DFT results

Q: What does DFT-r2SCAN give for Zn<sub>2</sub>CoSc (Cmcm)?
A: The Co–Zn nearest-neighbor distance is 2.47 angstrom and the Sc–Co nearest-neighbor distance is 2.57 angstrom.

Task: estimate the DFT-r2SCAN result for ScCeO<sub>3</sub>Cl (C2/m).
Answer: m*<sub>h</sub>,b 1.4 m_0, m* of holes at 3° from the normal to (001) 2.2 m_0 and hole effective mass at 3 degrees from the crystallographic a direction 4.2 m_0

Q: What does DFT-r2SCAN give for Zn<sub>2</sub>Pt<sub>2</sub>Pd<sub>5</sub> (Cc)?
A: The plasma energy ħω_p is 2.16 eV, the rms band velocity at the Fermi level is 1.61 ×10⁵ m/s, the product of electrical resistivity ρ and carrier mean free path λ is 20.3 ×10⁻¹⁶ Ω m², the lowest plasma frequency ω<sub>p</sub> is 1.81 eV, the plasma frequency along the direction where it is highest is 2.41 eV and the ρλ product along the best axis is 17.3 ×10⁻¹⁶ Ω m².

Q: What does DFT-r2SCAN give for Ca3B2N4 (Immm)?
A: The B–N nearest-neighbor distance is 1.33 angstrom, the Ca–N nearest-neighbor distance is 2.47 angstrom and the Ca–B nearest-neighbor distance is 2.53 angstrom.

Q: What does DFT-r2SCAN give for Ta<sub>2</sub>ZrP (Cmcm)?
A: The N(E<sub>F</sub>) with SOC is 0.42 per eV per atom and the spin-orbit-corrected cohesive energy E<sub>coh</sub> is 6.82 eV per atom.

Q: What does DFT-r2SCAN give for GaInCaBa (F-43m)?
A: The plasma energy ħω_p is 3.81 eV, the rms band velocity at the Fermi level is 6.08 ×10⁵ m/s and the product of electrical resistivity ρ and carrier mean free path λ is 22.1 ×10⁻¹⁶ Ω m².

Q: What does DFT-r2SCAN give for Au<sub>2</sub>Pd<sub>5</sub>Te (I4/mmm)?
A: The mean Bader effective charge Q<sub>B</sub> of Pd is -0.03 e, the mean Bader effective charge Q<sub>B</sub> of Au is -0.12 e and the mean Bader effective charge Q<sub>B</sub> of Te is 0.38 e.

Task: estimate the DFT-HSE06 result for C<sub>24</sub>H<sub>34</sub>CoN<sub>2</sub>O<sub>10</sub> (P-1).
Answer: calculated VBM–CBM gap 4.2 eV

Q: What does DFT-r2SCAN give for GdPd2Si2 (I4/mmm)?
A: The imaginary part of the interband dielectric function at 0.5 eV is 41, the imaginary part of the interband dielectric function at 0.75 eV is 40, the imaginary part of the interband dielectric function at 1 eV is 29, the imaginary part of the interband dielectric function at 1.25 eV is 19, the imaginary part of the interband dielectric function at 1.5 eV is 14 and the imaginary part of the interband dielectric function at 2 eV is 11.

Q: What does r2SCAN+rVV10 give for Ba<sub>2</sub>LiAsO (P2<sub>1</sub>/m)?
A: The E<sub>hull</sub> is 26 meV atom⁻¹, the cohesive energy is 4.24 eV per atom and the mass density is 5.01 g cm⁻³.

Q: What does DFT-r2SCAN give for Ga<sub>3</sub>Ir<sub>2</sub>La<sub>3</sub> (C2/m)?
A: The mean La Bader volume is 23.3 Å³, the mean Ir Bader volume is 24.3 Å³ and the mean Ga Bader volume is 24.5 Å³.

Q: What does DFT-r2SCAN give for Sc<sub>4</sub>TeS<sub>2</sub> (Cmcm)?
A: The imaginary part of the interband dielectric function at 0.5 eV is 64, the imaginary part of the interband dielectric function at 0.75 eV is 50, the imaginary part of the interband dielectric function at 1 eV is 29, the imaginary part of the interband dielectric function at 1.25 eV is 21, the imaginary part of the interband dielectric function at 1.5 eV is 18 and the imaginary part of the interband dielectric function at 2 eV is 14.

Q: What does DFT-r2SCAN give for SnIn<sub>3</sub>Pt<sub>2</sub>Ca<sub>2</sub> (Cm)?
A: The CIE 1976 lightness is 76, the CIELAB a* is 3, the b* (CIELAB color) is -3 and the C* value in CIELAB color space is 4.

Q: What does r2SCAN+U shifted to the HSE06 gap give for SrMn<sub>2</sub>P<sub>4</sub>O<sub>14</sub> (P-1)?
A: The long-wavelength index of refraction is 1.72, the ε<sub>∞</sub> is 2.96, the index of refraction n for 589 nm light is 1.75, the Δn (long-wavelength limit) is 0.114, the Δn at 589 nm is 0.139 and the reciprocal dispersive power is 28.

Q: What does DFT-r2SCAN give for B2 HgMn?
A: The mean Bader effective charge Q<sub>B</sub> of Mn is 0.80 e and the mean Bader effective charge Q<sub>B</sub> of Hg is -0.80 e.

Task: estimate the DFT-r2SCAN result for AuPd<sub>2</sub>Te<sub>3</sub> (P-3m1).
Answer: imaginary part of the interband dielectric function at 3 eV 7.5 and imaginary part of the interband dielectric function at 5 eV 6.2